Calculations on Ag2NiMnO4 (space group P2/c) with r²SCAN+U yield an energy of formation of -1.17 eV/atom.
With r2SCAN, we obtain for the (111) surface of WNi6Al (space group P4/mmm) (no spin) a work function of 4.82 eV.